{"formula": "NaLiZnSeS", "sg": "Cm", "xc": "PBEsol", "crystal density [g/cm^3]": 3.567, "mean distance to the closest neighbouring atom [Å]": 2.473, "unit-cell parameter a [Å]": 15.42, "unit-cell parameter b [Å]": 4.011, "cell length c [Å]": 6.952, "β (conventional cell) [deg]": 116.7}
{"formula": "In2BiSbS2", "sg": "Cm", "case": "-3% uniaxial strain along [010]", "xc": "SevenNet-0+D3(BJ) (machine-learned potential)", "energy relative to the unstrained structure [meV atom⁻¹]": 1.528, "uniaxial tensile stress (negative in compression) [GPa]": -0.645}